First-principles data

[HSE06 hybrid DFT] monoclinic HfO2 (space group P21/c), Mg on Hf's site next to Ta on Hf's site, charge -2, spin 1/2, about C1 symmetry, nucleus: Ta with 7 O at 1.98 to 2.25 Å, part of the defect and with the most spin (remark: transition-metal guests' couplings missed their lab check; much of the isotropic part may be the PAW potential's error; the PAW potential made test molecules' isotropic parts too large; the orbital term is left out, and may be large; the isotropic part lacks core polarization; in a test radical the isotropic part was over 25% off the all-electron value): isotropic ¹⁸¹Ta hyperfine coupling a = -447 MHz
[PBEsol on HSE06 geometries] monoclinic ZrO2 (space group P21/c), Al on Zr's site next to Ta on Zr's site, charge +1, spin 1/2, about C1 symmetry, nucleus: Ta with 7 O at 1.95 to 2.26 Å, part of the defect, 4.04 Å from the atom with the most spin (remark: transition-metal guests' couplings missed their lab check; a lower, rearranged state exists; the PAW potential made test molecules' isotropic parts too large; the isotropic part lacks core polarization): isotropic ¹⁸¹Ta hyperfine coupling a = -0.82 MHz